CH3OH* + I* → CH3O* + HI* on Mo(110) (5.3 I/nm² precoverage), periodic surface cell of 1.12 square nanometres by r2SCAN+rVV10//rev-vdW-DF2 (remark: not checked against measurements; the layer rearranges into a higher form than its reference, and a lower one may exist) -> reaction energy with each species adsorbed separately 0.75 eV
prereaction complex for the ligand exchange RuF5(g) + GeH4(g) → RuHF4(g) + GeH3F(g), S = 3/2 by PW6B95-D3(BJ)//ωB97X-D3(BJ) (remark: not checked against measurements) -> ΔH(298 K) relative to separated reactants -74.1 kJ/mol
non-crystalline In-Ga oxide of metal composition In:Ga = 1:2, O atom (bonded to 1 In and 2 Ga at 1.83 to 2.08 Å), quenched, defect-free, sample ID 6 by HSE06 on r2SCAN geometries (remark: such values missed their lab check; a learned potential made the glass) -> NQCC C_Q for ¹⁷O 6.00 MHz
clean NiSi(010) surface (indexed in Pnma with b as the shortest axis), Si atom (bonded to 2 C and 2 Cl) of intact adsorbed SiMe2Cl2, surface coverage 0.89 nm⁻² by r2SCAN+rVV10 (remark: the thin slab distorts; the surface is metastable, as it has a lower form; at best metastable, as a reacted form is lower) -> Si-C bond length (min) 1.84 Å, maximum bond distance r_max(Si–C) 1.85 Å, Si-Cl bond length (min) 2.06 Å, maximum bond distance r_max(Si–Cl) 2.09 Å, height relative to the topmost heavy atom of the surface before adsorption 3.7 Å
CH3OH on acac-precovered Ir(111) (3.1 acac/nm²), 1.61 nm² cell, acac: acetylacetonate by rev-vdW-DF2 (remark: this method missed its lab check on clean surfaces; the layer has a lower arrangement that the search missed; the search may have missed a lower arrangement of the layer) -> Ead (negative = bound) -0.44 eV
(111) crystal plane of beta-phase PbF2, as a surface, reaction Pb* + F* + C2H6(g) → Pb(C2H5)* + HF(g) at a top Pb atom (originally bonded to 7 F), in-plane supercell area: 1.35 nm2 by RPBE//r2SCAN+rVV10 (remark: not checked against measurements; may include a rearrangement of the surface) -> ΔE_rxn for the ligand-uptake step 4.26 eV
2H-MoS2, S vacancy next to a C-for-S substitution (VS–CS), 2H polytype, at the measured lattice, charge 0, C3v symmetry, local vibrational mode: the 2nd highest of 2 by PBEsol -> ν_harm 533 cm^-1
Rh(CH2CHCH2)(CO)2 adsorbed on Rh(211) precovered with 11.2 H per nm², 1.07 nm² cell by rev-vdW-DF2 -> shortest bond from adsorbate Rh to surface Rh 2.69 Å, shortest C-Rh distance (adsorbate C, surface Rh) 1.99 Å, shortest H-Rh distance (adsorbate H, surface Rh) 1.99 Å, max. Rh-C bond length (adsorbate) 2.27 Å, longest C-C bond length in the adsorbate 1.46 Å, C–O bond length in the adsorbate 1.18 Å
breaking of the Si-O bond in a cluster model of SiO2, Si(OH)2F-OSi(OH)3, on reaction with H3PO4 in the aqueous phase, associative attack at 1 molar etchant, with 4 more water molecules included explicitly by r2SCAN-D4/SMD//B3LYP-D4 (remark: this method missed its lab check) -> largest free energy barrier at 25 °C measured from the reactants or any preceding minimum 53.1 kJ/mol, log10 of the pseudo-first-order Eyring rate constant per bond in s⁻¹ at 25 °C and 1 mol/L etchant 3.5
bare Ni(111), Cl atom (in ClMoO2; bonded to Mo) of reacted MoO2Cl2 (split into ClMoO2 (on Ni) and Cl (on Ni)), coverage 1.20 per nm² by r2SCAN ΔSCF on r2SCAN+rVV10 geometries (remark: its lab check passed, but had no case like this; other products may be lower) -> Cl 2p3/2 binding energy (referenced to the Fermi level, calibrated to one measured line) 198.47 eV
interstitial hydrogen in amorphous indium tungsten zinc oxide (In:W:Zn = 3:1:2), simulation cell of 155 atoms, sample ID 6, Fermi level at the conduction band bottom, energies vs. ½H2 by HSE06 (remark: a learned potential made the glass; the activation energy is too high, to judge by measurements on In-Ga-Zn oxides) -> ΔEf(min) + ΔEm(long-range) for charge state +1 0.63 eV
wurtzite GaN (P63mc), Fe on Ga's site next to interstitial H, net spin 5 μB at charge +1 and 4 μB at charge 0, in a metastable form at charge 0 by HSE06 -> (+/0) charge transition level above the VBM 1.53 eV, (+/0) charge transition level below the CBM 1.69 eV
amorphous 3:2:1 indium-gallium-zinc oxide, Ga atom (bonded to 6 O; 3.42 Å from the defect) at interstitial H (charge -1; as a hydroxyl; nearest metals In at 2.6 Å, In at 2.6 Å, Ga at 2.7 Å, In at 2.7 Å and Ga at 3.0 Å) by r2SCAN (remark: not checked against measurements; a learned potential made the glass; it may ionize in a larger cell; metals trap two of the electrons, and in HSE06 such forms are almost never as stable as charge +1; without the cell's charged background, about 0.2 eV higher per unit of positive charge; with the core hole its sign may differ) -> Ga 1s binding energy shift in the initial-state approximation, relative to the Ga mean in the pristine film 0.31 eV, initial-state chemical shift of the Ga 1s XPS binding energy from the same atom's defect-free value 0.09 eV
the aqueous equilibrium [Mn(H2O)6]³⁺ + C2H6O7P2²⁻ ⇌ [Mn(C2H6O7P2)(H2O)4]⁺ + 2 H2O, ligand, in any protonation state: 1-hydroxyethane-1,1-diphosphonate by PBE0-D3(BJ)/SMD//B3LYP-D4 with 12 explicit outer waters (remark: the same calculation in ωB97M-V/SMD missed its lab check; the method's mean absolute error on like measurements is 3.3 log units) -> log10 of the association constant at 25 °C 12.3
hafnon (HfSiO4), P-for-Si substitution next to an Al-for-Si substitution (PSi–AlSi), charge -1, spin 1/2, about C1 symmetry, nucleus: O with 1 P at 1.60 Å and 2 Hf at 2.24 to 2.27 Å, 1.6 Å from the atom with the most spin by r2SCAN on HSE06 geometries (remark: this charge is never the stable one) -> ¹⁷O quadrupolar coupling constant CQ -5.81 MHz, spin density integrated over the atom's Voronoi cell 0.021 electrons
SiO2-on-silicon system with (110) substrate orientation, O atom (bonded to 2 Si at 1.64 Å with an angle of 124°; 2.7 Å from the defect's centre; 3.6 Å into the amorphous SiO2 from the interface) at a Si dangling bond (backed by three O) with added OH (charge 0; 4.5 Å into the amorphous SiO2 from the interface) in a stack by PBEsol ΔSCF on HSE06 geometries (remark: atoms' shifts narrowly missed their lab check; one small model of the interface) -> O 1s binding energy shift relative to the average inside the defect-free amorphous SiO2 0.15 eV, O 1s core-level shift in the initial-state approximation, relative to the average for atoms inside the amorphous SiO2 in the absence of the defect 0.37 eV, O 1s CLS, screening part (ref. mean line inside defect-free a-SiO2) -0.22 eV